{"compound": "tetragonal MgCaSi2P4", "space_group": "I-4, no. 82", "method": "PET-OMat-S (machine-learned potential)", "remark": "doubtful: the cell and its end members may not have kept one structure", "excess enthalpy over a mechanical mixture of I-42d MgSiP2 and I-42d CaSiP2 [meV/atom]": 42.86}